First-principles data

With r²SCAN+rVV10, we obtain for a Si atom (bonded to 4 Si) of gaseous neopentasilane (Si5H12) (isolated-molecule calculation) an internuclear distance of the silicon-silicon bond of 2.34 Å.
With r²SCAN+rVV10, we obtain for a Si atom (in Cl3Si2; bonded to Si, and to 3 O of the surface) of the adsorbed product of the step O-H* + (O)2Si(SiCl3)Cl* → (O)3Si(SiCl3)* + HCl (earlier: Si2Cl6 binds at O-H and loses Cl as HCl, then the grafted group loses Cl as HCl to another O-H; SiCl3 = trichlorosilyl) on amorphous SiO2 with a surface OH density of 4.1 nm⁻² (surface coverage 0.69 nm⁻²) (remark: one small patch, and a learned potential made the glass; the surface is metastable, as it has a lower form; the product may have lower forms) an internuclear distance of the silicon-silicon bond of 2.32 Å, a shortest adsorbate–surface Si–O distance of 1.65 Å, a maximum Si–O bond distance to the substrate of 1.70 Å and a perpendicular height above the outermost heavy atom of the adsorbate-free substrate of -0.1 Å.
Calculations on As on Si's site next to interstitial Si in diamond cubic Si in Fd-3m (charge +1, C1 but nearly Cs symmetry) with RPBE at r²SCAN's lattice (remark: the structure may be metastable in r2SCAN; further local modes may be missing) yield a shortest Si–Si bond length at the defect (64-site supercell, single k-point) of 2.317 Å.